HSE12 run on BaGaTaO5 (C2/c), (110) surface, 10.7 Å film finished: E_vac − E_VBM = 6.63 eV
LDA run on (0 1 0) Sn5Se4 surface (#14), 11.4-Å-thick slab finished: E_vac − E_VBM = 4.36 eV
HSE run on CdZn3S4 (R3m), (11-20) surface, 9.6 Å film finished: E_vac − E_VBM = 6.71 eV
LDA run on (11-20) CuGeAsS surface (#160), 9.6-Å-thick slab finished: E_vac − E_VBM = 5.02 eV
HISS run on SbAsO3 (#14), freestanding sheet, 3L finished: E_vac − E_VBM = 6.86 eV
HSE run on triclinic CuWO4 (P-1), (100) surface, 4.6 Å film (remark: not the ground state) finished: E_vac − E_VBM = 6.48 eV
rev-vdW-DF2 run on titanium disulfide (TiS2) (#160), freestanding sheet, thickness 1 layer finished: E_vac − E_VBM = 6.95 eV
MS-B86bl run on (0 1 0) Y2Cu2O5 surface (#12), 7.8-Å-thick slab finished: E_vac − E_VBM = 4.04 eV
LDA run on (11-20) SrCuAs surface (#187), 4.2-Å-thick slab finished: E_vac − E_VBM = 3.30 eV
HSE run on FrK2As (Fm-3m), (110) surface, 8.8 Å film finished: E_vac − E_VBM = 2.56 eV
r2SCAN+D4 run on (11-20) CdZn2S2Se surface (#160), 3.9-Å-thick slab finished: E_vac − E_VBM = 6.35 eV
r²SCAN run on ilmenite-type MgGeO3 (R-3), (10-11) surface, 12.3 Å film finished: E_vac − E_VBM = 6.19 eV
LDA run on Rb2CdSnCl6 (R-3), (10-10) surface, 6.6 Å film finished: E_vac − E_VBM = 5.96 eV
HSE run on (0 1 0) ordered PbS0.2Te0.8 surface (#12), 9.0-Å-thick slab finished: E_vac − E_VBM = 4.90 eV
rev-vdW-DF2 run on TaSe2H (#160), freestanding sheet, 2L finished: E_vac − E_VBM = 5.83 eV
HLE17 run on (11-20) NaF3 surface (#166), 7.4-Å-thick slab finished: E_vac − E_VBM = 10.43 eV
LDA run on In2Ga4Te5Se, neutral Se-on-Te antisite (site 5 of 5) in a sheet, 36-atom cell (remark: doubtful) finished: E_vac − E_VBM = 5.31 eV
r²SCAN run on (11-20) La2ZnCrO6 surface (#148), 11.1-Å-thick slab finished: E_vac − E_VBM = 5.14 eV
HSE run on AgCuIn2Se4 (I-42m), (100) surface, 11.8 Å film finished: E_vac − E_VBM = 6.19 eV
r2SCAN+rVV10 run on (0001) NiGeO3 surface (#148), 13.6-Å-thick slab finished: E_vac − E_VBM = 5.38 eV
GGA-PBEsol run on Cs2MoOF5 (I4mm), (100) surface, 6.4 Å film finished: E_vac − E_VBM = 4.20 eV
r²SCAN run on (0 1 0) ordered In0.6Al0.4P0.8As0.2 surface (#44), 8.1-Å-thick slab finished: E_vac − E_VBM = 5.43 eV
PBEsol+D3(BJ) run on (0 1 0) ordered In0.2Ga0.2Al0.6Sb surface (#44), 8.8-Å-thick slab finished: E_vac − E_VBM = 4.73 eV
TASK run on (1 1 0) CsBeCl3 surface (#12), 20.9-Å-thick slab finished: E_vac − E_VBM = 6.91 eV
HSE run on barium thioaluminate (BaAl2S4) (#125), (1 0 0) surface, 7.7-Å-thick slab finished: E_vac − E_VBM = 7.02 eV
sX-LDA run on InSiTe3, Ga dopant on an In site (GaIn) in a sheet, 1 out of 6 finished: E_vac − E_VBM = 5.72 eV
HSE run on Li2PdI6, Na dopant on a Li site (NaLi) in a sheet, 1 out of 8 finished: E_vac − E_VBM = 6.75 eV
rVV10 run on orange mercuric iodide (#141), freestanding sheet, 2L finished: E_vac − E_VBM = 6.22 eV
GGA-PBEsol run on (0 0 1) Cs2HgF4 surface (#139), 14.2-Å-thick slab finished: E_vac − E_VBM = 5.01 eV
r²SCAN run on (1 0 0) Pb2SnSSe2 surface (#44), 6.3-Å-thick slab finished: E_vac − E_VBM = 4.65 eV
GGA-PBEsol run on silica (SiO2) (#155), (10-10) surface, 4.6-Å-thick slab finished: E_vac − E_VBM = 7.16 eV [experimental value: SiO2 (amorphous): ionisation energy = 9.4 eV]
r²SCAN run on ZrSnTe4 (Imma), (110) surface, 11.2 Å film finished: E_vac − E_VBM = 5.53 eV